Within DFT-r2SCAN, orthorhombic La$_{3}$CS$_{2}$ (space group Fddd) is found to have a mean Bader charge (La) of 1.67 e, a mean Bader charge (C) of -2.10 e and a mean Bader charge (S) of -1.45 e.
Within DFT-r2SCAN, orthorhombic W$_{10}$Si$_{3}$B$_{3}$ (space group Fmm2) is found to have a mean Bader charge (W) of 0.48 e, a mean Bader charge (Si) of -0.61 e and a mean Bader charge (B) of -1.01 e.
triclinic HgC$_{12}$N$_{6}$H$_{8}$Br$_{2}$ (space group P$\bar{1}$) was studied in r²SCAN+rVV10, where its mean Bader charge (Hg) equals 0.85 e, its mean Bader charge (C) equals 0.35 e, its mean Bader charge (N) equals -0.82 e, its mean Bader charge (H) equals 0.10 e and its mean Bader charge (Br) equals -0.47 e.
Within DFT-r2SCAN, trigonal CaRhTeO$_{6}$ (space group P$\bar{3}$1c) is found to have a mean Bader charge (Ca) of 1.68 e, a mean Bader charge (Rh) of 1.66 e, a mean Bader charge (Te) of 3.36 e and a mean Bader charge (O) of -1.12 e.
trigonal Sc$_{3}$MgZn$_{8}$ (space group P3m1) was studied in DFT-r2SCAN, where its mean Bader charge (Sc) equals 1.45 e, its mean Bader charge (Mg) equals 1.53 e and its mean Bader charge (Zn) equals -0.73 e.
Within DFT-r2SCAN, trigonal CaMgPt$_{2}$Si$_{2}$ (space group P$\bar{3}$m1) is found to have a mean Bader charge (Ca) of 1.46 e, a mean Bader charge (Mg) of 1.65 e, a mean Bader charge (Pt) of -1.94 e and a mean Bader charge (Si) of 0.39 e.
orthorhombic Ca$_{3}$SeS$_{2}$ (space group Immm) was studied in DFT-r2SCAN, where its mean Bader charge (Ca) equals 1.52 e, its mean Bader charge (Se) equals -1.49 e and its mean Bader charge (S) equals -1.53 e.
Within DFT-r2SCAN, monoclinic Ca$_{3}$LaRh$_{2}$ (space group C2/m) is found to have a mean Bader charge (Ca) of 1.15 e, a mean Bader charge (La) of 1.16 e and a mean Bader charge (Rh) of -2.30 e.